DFT results

crystal & symmetry & case & theory & remark & Be 1s core-level shift (CLS) referenced to the ideal bulk crystal [eV] \\
\hline
wurtzite beryllium oxide & P6$_3$mc, #186 & point defect H$_{i}$, charge +1, atom: Be with 4 O at 1.59 to 1.72 Å and 3 Be at 2.16 Å, 1.8 Å from the defect & HSE06 ΔSCF on r2SCAN geometries & such values missed their lab check, which had only other elements & 1.12 \\